Computed values

Calculations on subsurface interstitial H under the ferromagnetic Ni(111) surface (the most weakly bound atom of an adsorbed layer of 10.5 H atoms/nm² (5 per cell), with the others left on the surface, most stable site up to 2.15 Å deep) with BEEF-vdW on rescaled rev-vdW-DF2 geometries (remark: the same calculation in rev-vdW-DF2 missed its lab check on pure metals) yield an energy relative to H on the surface of 0.56 eV.